Crystal, Theory, Valence offset (film less substrate) [eV], Conduction offset (film less substrate) [eV]
"monoclinic MgV2O6(001)/hexagonal MoTe2(0001) heterointerface, coincidence cell 2", r²SCAN+rVV10 with HSE06 band edges, -2.45, 0.318
cubic SrSe(100)/zircon-type ZrSiO4(110) heterointerface, r²SCAN+rVV10 with HSE06 band edges, 3.69, 0.143
Fm-3m Rb2O(111) on Pnma MoO3(100), r²SCAN+rVV10 with HSE06 band edges, 2.26, 1.80
rhombohedral InGaZnO4(11-20)/trirutile MgSb2O6(101) heterointerface, r²SCAN+rVV10 with HSE06 band edges, 0.821, 0.535
P42/mnm SnO2(101) on Fm-3m Rb2S(111), r²SCAN+rVV10 with HSE06 band edges, -2.78, -2.88
"cubic KCl(110)/tetragonal SnO2(110) heterointerface, coincidence cell 3", r²SCAN+rVV10 with HSE06 band edges, 0.0390, 3.78
Cmcm CsCuO(110) on P-3m1 BaMg2As2(0001), r²SCAN+rVV10 with HSE06 band edges, -0.719, -0.105
Fm-3m GeTe(100) on I-42m Cu2CdSiTe4(001), r²SCAN+rVV10 with HSE06 band edges, 0.373, -0.485